HSE12s gives the (100) face of Au5Cu (space group Cmmm, #65) (9.8 Å thin film) a calculated band gap of 0.00 eV. rSCAN predicts that the (100) face of Y2VAsO8 (space group I-4m2, #119) (10.6 Å thin film) has an electron affinity of 4.17 eV. PBEsol predicts that a neutral missing yttrium atom (v_Y) in Y4Sn3 (space group I-43d, #220) (28-atom cell, Y-rich growth conditions) has a formation energy of 3.08 eV. PBEsol predicts that a lead-for-aluminum substitution (Pb_Al) in GaAl2BP4 (space group Amm2, #38) (substitution level 1/8) has a substitution energy of 2.58 eV.